DFT results

Task: estimate the r²SCAN+U result for Mn3O8P2 in P-1, No. 2.
Answer: electron effective mass m* 0.57 m0

Q: What does r²SCAN+rVV10 give for C19H17NS in P-1, No. 2?
A: The electron effective mass m* is 3.00 m0.

Task: estimate the r²SCAN+rVV10 result for C12H12Cl2N2Zn in P21/m.
Answer: electron effective mass m* 12.00 m0

Task: estimate the r²SCAN+rVV10 result for Ca2PI in R-3m.
Answer: electron effective mass m* 0.47 m0

Task: estimate the r²SCAN+rVV10 result for C11H9F2NO3 in P2_1, No. 4.
Answer: electron effective mass m* 16.00 m0

Task: estimate the r²SCAN+rVV10 result for Cs2OsCl6 in I4/mmm.
Answer: electron effective mass m* 29.00 m0

Q: What does r²SCAN give for K2Zn(H2P2O7)2·2H2O in P-1, No. 2?
A: The electron effective mass m* is 0.52 m0.

Task: estimate the r²SCAN+rVV10 result for Ag2Ba3Te4 in C2/m, No. 12.
Answer: electron effective mass m* 0.55 m0